DFT results

- cubic Zr6Co23 [Fm-3m]: r2SCAN density 8.35 g/cm³, energy above competing phases -40 meV/atom, cohesive energy 5.12 eV/atom, states at Fermi level 0.68 per eV per atom
- rhombohedral Sc3VO6 [R-3]: r²SCAN+U density 4.07 g/cm³, energy above competing phases 3 meV/atom
- trigonal BaBAsO5 [P3_121]: r2SCAN density 4.57 g/cm³, energy above competing phases -17 meV/atom, cohesive energy 5.52 eV/atom
- hexagonal CaCdGe [P-62m]: r2SCAN density 5.43 g/cm³, energy above competing phases -62 meV/atom, cohesive energy 2.92 eV/atom, states at Fermi level 0.04 per eV per atom
- Ca7MgV8O16 [C2/m]: r2SCAN density 4.47 g/cm³, energy above competing phases 50 meV/atom, cohesive energy 5.78 eV/atom
- orthorhombic CuMnTiS4 [Imma]: r2SCAN density 3.94 g/cm³, energy above competing phases 3 meV/atom, cohesive energy 4.45 eV/atom, states at Fermi level 0.27 per eV per atom
- tetragonal La2Rh2Cd [P4/mbm]: LDA density 9.12 g/cm³, energy above competing phases 47 meV/atom, states at Fermi level 0.71 per eV per atom
- Cr3Ni7 [C2/m]: r2SCAN density 8.47 g/cm³, energy above competing phases 33 meV/atom, cohesive energy 4.27 eV/atom, states at Fermi level 1.13 per eV per atom
- monoclinic Ag2CdGeTe3Se [Cm]: r²SCAN+rVV10 density 5.95 g/cm³, energy above competing phases 27 meV/atom, cohesive energy 2.95 eV/atom
- V20BeSi4C7 [Cmm2]: r2SCAN density 5.93 g/cm³, energy above competing phases 7 meV/atom, cohesive energy 5.88 eV/atom, states at Fermi level 0.37 per eV per atom
- orthorhombic Sc4As3S [Cmmm]: r²SCAN+rVV10 density 4.61 g/cm³, energy above competing phases 3 meV/atom, cohesive energy 5.41 eV/atom, states at Fermi level 0.23 per eV per atom
- pyrochlore Cd2Ir2O7: r2SCAN density 9.24 g/cm³, energy above competing phases -68 meV/atom, cohesive energy 4.34 eV/atom, states at Fermi level 0.45 per eV per atom
- monoclinic HgNO2 [P2_1/c]: r²SCAN+rVV10 density 6.37 g/cm³, energy above competing phases 149 meV/atom, cohesive energy 3.01 eV/atom
- monoclinic AsS2 [C2]: rev-vdW-DF2 density 3.40 g/cm³, energy above competing phases 3 meV/atom
- CoWTeO6 [P21212]: r²SCAN+U+rVV10 density 6.72 g/cm³, energy above competing phases 57 meV/atom
- Bi2Ga2Te5 [P-3m1]: rev-vdW-DF2 density 7.17 g/cm³, energy above competing phases 90 meV/atom, states at Fermi level 0.39 per eV per atom
- UTc2Ni [I4/mmm]: r2SCAN density 13.50 g/cm³, energy above competing phases 242 meV/atom, cohesive energy 5.59 eV/atom, states at Fermi level 1.28 per eV per atom
- orthorhombic Ti2CoNi5 [Cmcm]: r2SCAN density 8.16 g/cm³, energy above competing phases 26 meV/atom, cohesive energy 5.07 eV/atom, states at Fermi level 0.45 per eV per atom
- orthorhombic Co3Ni5 [Cmmm]: r2SCAN density 9.19 g/cm³, energy above competing phases 17 meV/atom, cohesive energy 4.68 eV/atom, states at Fermi level 0.80 per eV per atom
- rhombohedral Fe6Co [R-3m]: r²SCAN+rVV10 density 8.19 g/cm³, energy above competing phases 7 meV/atom, cohesive energy 5.01 eV/atom, states at Fermi level 0.58 per eV per atom
- SrZn2P2 [P-3m1]: r2SCAN density 4.55 g/cm³, energy above competing phases -98 meV/atom, cohesive energy 3.14 eV/atom
- Zr36Pb12O11N [P2/m], no spin: r2SCAN density 8.83 g/cm³, cohesive energy 5.81 eV/atom, states at Fermi level 0.69 per eV per atom
- orthorhombic Sc7Si2Te2 [Imm2]: r²SCAN+rVV10 density 4.30 g/cm³, energy above competing phases 36 meV/atom, cohesive energy 4.90 eV/atom, states at Fermi level 0.62 per eV per atom
- BaRhBi [C2/m]: r2SCAN density 8.20 g/cm³, energy above competing phases 41 meV/atom, cohesive energy 3.95 eV/atom, states at Fermi level 0.38 per eV per atom
- tetragonal Nb54O [P4/mmm], NM calculation: r2SCAN density 8.53 g/cm³, cohesive energy 6.45 eV/atom, states at Fermi level 1.316 per eV per atom
- orthorhombic Gd2Hg [Pnma]: r²SCAN+rVV10 density 10.21 g/cm³, energy above competing phases 21 meV/atom, cohesive energy 3.52 eV/atom, states at Fermi level 0.58 per eV per atom
- monoclinic Ti47MoIn16 [Cm]: r2SCAN density 5.94 g/cm³, energy above competing phases 13 meV/atom, cohesive energy 4.32 eV/atom, states at Fermi level 0.68 per eV per atom
- hexagonal Cr47C48As [P-62m]: r2SCAN density 6.51 g/cm³, energy above competing phases 155 meV/atom, cohesive energy 5.40 eV/atom, states at Fermi level 0.33 per eV per atom
- orthorhombic Sb2O2(SO3) [Aem2]: r²SCAN+rVV10 density 5.02 g/cm³, energy above competing phases 105 meV/atom, cohesive energy 4.18 eV/atom
- orthorhombic TaSbO4 [Pnna]: r2SCAN density 7.42 g/cm³, energy above competing phases -34 meV/atom, cohesive energy 6.07 eV/atom [observed: TaSbO4 (stibiotantalite, Pna21): density = 7.583 g/cm³ (synthetic, calculated from X-ray cell)]
- orthorhombic Mg2TaIr3 [Cmmm]: r2SCAN density 14.65 g/cm³, energy above competing phases -12 meV/atom, cohesive energy 6.11 eV/atom, states at Fermi level 0.17 per eV per atom
- trigonal CaBe2N2 [P-3m1]: r2SCAN density 3.14 g/cm³, energy above competing phases 93 meV/atom, cohesive energy 5.03 eV/atom